Simulation summary

According to HSE06 hybrid DFT, the HfTaGe (100) surface [I4/mmm, no. 139] (7.7-Å-thick slab) has a calculated band gap of 0.00 eV.
At the DFT (PBEsol) level, Na_{Mo} (6-fold site) in beta′-MoO3 (1-in-8 replacement) (remark: doubtful) shows a substitution energy of 11.73 eV.
At the vdW-DF2 level, a neutral Te-on-Co antisite in Sc5Co2Te [Fmmm] (32-atom cell, from the pure elements) shows a formation energy of 0.15 eV.
According to rVV10, a sheet of Ca2HgBr6 [C2/m] (4 layers) has a calculated band gap of 1.75 eV.
At the r2SCAN meta-GGA level, a neutral K vacancy in K2ThF6 [P-62m] (27-atom cell) shows a mean outward shift of the defect site's first shell of neighbours of 0.126 Å and a largest shift of a host atom of 0.297 Å.
At the HSE06 hybrid DFT level, the YNiAl3 (001) surface [Pnma, no. 62] (10.6-Å-thick slab) (remark: doubtful: it includes the strain energy of another functional's geometry) shows a surface energy of 1.78 J/m2.
According to r2SCAN meta-GGA, the Ir2NiCu2Al5 (010) surface [Amm2, no. 38] (6.3-Å-thick slab) has a surface energy of 1.51 J/m2.
According to MGGAC, a (101) film of LaOBr (about 14 Å thick) has an electron affinity of 0.50 eV.
At the DFT-LDA level, Pd_{i}^× in Pd8AuSn6 [R-3, no. 148] (cell size N_atoms = 30) shows a density of states within about 0.4 eV of the Fermi level of 0.396 states/eV per atom.
According to r²SCAN+D3(BJ), ZrSnSe4 [Pmn2_1, no. 31] has a lattice constant a of 3.791 Å, a lattice constant b of 6.685 Å and a lattice constant c of 12.45 Å.
According to DFT (PBEsol), Vac_{O}^× (site 2 of 8) in ordered Sr0.75Ca0.25SnO3 [Pm, no. 6] (40-atom supercell, elemental reference states) has a formation energy of 4.26 eV.
According to r²SCAN-L, In substituting for Y (next to 2 B and 4 Se) in Y5BSe4 [I4/m] (1 in 15) has a density of states within about 0.4 eV of the Fermi level of 0.398 states/eV per atom.
At the BEEF-vdW level, Co8Li3ZnGe4 [I4/mmm, no. 139] (remark: doubtful: it includes the strain energy of another functional's geometry) shows an energy of mixing from Co2ZnGe and Co2LiGe in the P4/mmm structure of -25.59 meV/atom.
At the HSE06 hybrid DFT level, a thin (001)-oriented layer of ZrTa8Nb2 (with a thickness of about 7 Å, orientation given in the ordered crystal's own axes) shows a work function of 3.84 eV.
At the PBEsol+DMFT level, the Fe2IrRh6 (001) surface [C2/m, no. 12] (6.4-Å-thick slab) shows a calculated band gap of 0.00 eV.
According to DFT (PBEsol), Zn_{Sb} in Rb3SbF6 [R3, no. 146] (1-in-4 replacement) has a net spin moment of the cell of 1 μB and a largest spin moment on one atom of 0.058 μB.
According to HSE06 hybrid DFT, Cu_{Pd} in Sc4RhPd2Ga [R-3m, no. 166] (1-in-8 replacement) (remark: doubtful: it includes the strain energy of another functional's geometry) has a substitution energy of 1.38 eV.
At the HSE06 hybrid DFT level, the (10-10) surface of Cu7Zn2 [P-62m] (6.0 Å film) shows a work function of 4.44 eV.
At the r2SCAN meta-GGA level, C_{B} in V5BGe3 [P6_3/mcm, no. 193] (1-in-4 replacement) shows a lattice constant a of 7.292 Å, a lattice constant c of 4.911 Å, a mean distance from the doped site to its 6 nearest neighbours of 2.086 Å and a change in volume per atom of -0.145 %.
At the HSE06 hybrid DFT level, Nb5CoRu5Pt [Imm2, no. 44] shows a density of states within about 0.4 eV of the Fermi level of 0.599 states/eV per atom.
According to r2SCAN meta-GGA, ordered ZnAl1.5Ga0.5Se4 [R-3m, no. 166] has a formation energy of -0.87 eV/atom.
At the DFT-LDA level, S_{Se} (site 1 of 2) in 3R-NbSe2 [R3m, no. 160] (1-in-32 replacement) (remark: doubtful: the cells may differ in a second way, such as a distortion that only some of them made, so their differences needn't come from the stated change) shows a density of states within about 0.4 eV of the Fermi level of 0.691 states/eV per atom.
According to r2SCAN meta-GGA, CaTi2Ga4 [I4/mmm, no. 139] has a volume of 17.7 Å³/atom.
At the r2SCAN meta-GGA level, Ba2Mg2BiAsH2 [P2_1/m, no. 11] (remark: doubtful) shows a hole mass (harmonic mean over directions) of 0.490 m_e.
According to DFT (PBEsol), a neutral Ru-on-Cu antisite in SrRuCuO5 [C2/c] (32-atom cell) has a density of states within about 0.4 eV of the Fermi level of 0.660 states/eV per atom.
According to PET-OMat-S (machine-learned potential), Pd2Au3In8 [Cmmm] (remark: without LO-TO splitting) has a highest zone-center phonon of 156 cm-1.
At the DFT (PBEsol) level, a thin (001)-oriented layer of NaP (ca. 10 Å thick, outermost sodium exchanged for cesium) shows an ionization potential of 1.35 eV.
According to DFT-LDA, the Co4Ni5 (100) surface [I4/mmm, no. 139] (14.7-Å-thick slab) has a magnetic moment of 1.09 μB/atom.
According to HSE06 hybrid DFT, the Pd6Sn2Si (10-10) surface [P-62m, no. 189] (18.0-Å-thick slab) has a work function of 4.56 eV.
According to r2SCAN meta-GGA, the MgPt5Al2 (100) surface [I4/mmm, no. 139] (10.0-Å-thick slab) has a work function of 4.76 eV.
At the r²SCAN+D3(BJ)-ATM level, Te_{P} (site 2 of 2) in MgP2 [Pna2_1, no. 33] (1-in-16 replacement) shows a calculated widest gap near the Fermi level of 0.659 eV and a calculated gap between filled and empty levels of 0.000 eV.
At the DFT (PBEsol) level, the (010) surface of La2FeCoCGe2 [Cm] (8.0 Å film) shows a work function of 3.84 eV.